- amorphous InGaZnO4 surface at a coverage of 6.9 OH per nm², surface Ga atom (bonded to 4 O; 4.6 Å below the adsorbate-free surface's top heavy atom) beside the adsorbed product of the step O-H* + O-Mg(C5H5)* → (O)2Mg* + CpH (earlier: MgCp2 binds at O-H and loses Cp as CpH), coverage 0.86 per nm²: HSE06 ΔSCF on r2SCAN+rVV10 geometries (remark: its lab check passed, but had no case like this; one small patch, and a learned potential made the glass; the surface is metastable, as it has a lower form; the product may have lower forms) EB(Ga 2p3/2) − EB(substrate Ga 2p3/2) 0.10 eV